Computed values

Rh2NiAgAl12 (space group I4/mmm) (at 4 GPa) was studied in DFT (PBEsol), where its ΔV/V0 equals -3.240 %.

LuLaO3 (space group P3m1) (+0.75% (0001) biaxial strain) was studied in MACE-MPA-0 (machine-learned potential), where its strain energy equals 1.220 meV per atom and its mean in-plane stress σ∥ (positive = tensile) equals 1.755 GPa.

Within DFT (PBE), Na3RbO2 (space group P6/mmm) is found to have a theoretical energy gap of 0.00 eV.

Fe3AsO7 (space group R3m) (spins alternating (0001) planes) was studied in DFT (PBE) (remark: doubtful), where its theoretical energy gap equals 0.76 eV.